Calculated properties

cesium gold sulfide CsAuS$_{3}$ (C2/c, #15) by r²SCAN+rVV10 -> calculated band gap 2.21 eV
lithium copper sulfide LiCuS (Pnma, #62) by HSE06 -> calculated band gap 1.89 eV; vs experimental value: LiCuS (phase not stated): optical gap 2.5 eV (forbidden direct transition assumed, sputtered film, optical transmission and reflection)
cerium manganese oxide CeMnO$_{3}$ (Pnma, #62) by PBE -> calculated band gap 0.00 eV
potassium thallium bromide KTlBr$_{2}$ (R$\bar{3}$m, #166) by HSE06 -> calculated band gap 4.11 eV
Lu$_{4}$BiO$_{4}$Br (P$\bar{1}$, #2) by r2SCAN -> calculated band gap 1.60 eV
manganese platinum rhenium fluoride Mn$_{2}$PtReF$_{12}$ (R$\bar{3}$, #148) by r²SCAN+U -> calculated band gap 1.44 eV
magnesium iridium oxide MgIrO$_{3}$ (R$\bar{3}$, #148) by r²SCAN+rVV10 -> calculated band gap 0.00 eV
cubic AlCs3Cl6 (Fm-3m, #225) by HSE06 -> calculated band gap 6.16 eV
CdGeO$_{3}$ (R$\bar{3}$c, #167) by r2SCAN -> calculated band gap 1.90 eV
U2Se4S (P42/nmc) by r2SCAN -> calculated band gap 0.00 eV
rubidium magnesium arsenide RbMgAs (P$\bar{6}$m2, #187) by HSE06 -> calculated band gap 1.15 eV
kotoite-type Mn$_{3}$(BO$_{3}$)$_{2}$ by HSE06 -> calculated band gap 4.22 eV
Ba-Ag-Sn compound BaAg$_{2}$Sn$_{2}$ (I4/mmm, #139) by r2SCAN -> calculated band gap 0.00 eV
CoMoCl5 (C2221) by r²SCAN+U+rVV10 -> calculated band gap 3.03 eV
cadmium hafnium oxide CdHfO$_{3}$ (R3c, #161) by HSE06 -> calculated band gap 4.05 eV
barium palladium chloride BaPdCl$_{4}$ (P4$_{2}$/mmc, #131) by HSE06 -> calculated band gap 2.87 eV
cesium gold iodide CsAuI$_{4}$ (P2$_{1}$/c, #14) by HSE06 -> calculated band gap 1.74 eV
Rb4Si2Se3S3 (Cm) by r²SCAN+rVV10 -> calculated band gap 2.60 eV
cesium silver selenide CsAg$_{3}$Se$_{2}$ (C2/m, #12) by HSE06 -> calculated band gap 1.10 eV
PbThO3 (P21/m) by HSE06 -> calculated band gap 3.66 eV
potassium calcium palladium hydride KCaPd$_{2}$H$_{6}$ (Fm$\bar{3}$m, #225) by r2SCAN -> calculated band gap 0.00 eV
I-Cu$_{2}$WSe$_{4}$ by an optimally tuned hybrid with spin-orbit coupling -> calculated band gap 2.26 eV
Pt$_{3}$BrCl$_{5}$ (P1, #1) by HSE06 -> calculated band gap 2.25 eV
PdSe2I6 (P-1) by r²SCAN+rVV10 -> calculated band gap 0.75 eV